Calculated properties

Al$_4$As$_3$P (P-43m) / DFT (PBE) / empirically predicted hardness H$_V$ 6.251 GPa / polycrystalline longitudinal sound velocity 6.187 km s⁻¹ / polycrystalline shear wave velocity 3.543 km s⁻¹ / θ$_D$ from the mean sound velocity 412.7 K